{"compound": "V_O–N complex near the a-Al₂O₃/a-InGa₃Zn₂O₈ interface", "system": "z = 0.4 Å into amorphous Al₂O₃, with z = 0 at interface 2", "method": "DFT-r2SCAN", "remark": "one site in one model; shallow levels aren't counted; the defect moves or rebonds away from this site; includes a wider rearrangement of the stack; a more oxidized form may be more stable", "energetically favored charge state with the Fermi level at the top of the valence band of amorphous InGa₃Zn₂O₈ [e]": 5}
{"compound": "substitutional nitrogen (N_O) near the interface in an amorphous HfO₂-on-InGa₃Zn₂O₈ stack, both layers amorphous", "system": "interface 1, depth 0.1 Å into a-InGa₃Zn₂O₈, CN(Hf) = 2, CN(In) = 1", "method": "TASK", "remark": "one site in one model; shallow levels aren't counted; includes a wider rearrangement of the stack; a more oxidized form may be more stable", "energetically favored charge state with the Fermi level at the top of the valence band of amorphous InGa₃Zn₂O₈ [e]": 5, "q at EF = E_CBM of amorphous InGa₃Zn₂O₈ [e]": -1}